First-principles data

formula & space group & system & functional & density of states within about 0.2 eV of the Fermi energy [states/eV per atom] & half-trace of the in-plane stress tensor (compression negative) [GPa] \\
\hline
Ag5In4Sn & Cm & -2% biaxial strain in the (010) plane & DFT (PBEsol) & 0.332 & -0.865 \\